Simulation summary

Task: estimate the GGA-PBEsol result for BaCdC4 (Fmmm).
Answer: formation enthalpy -0.18 eV/atom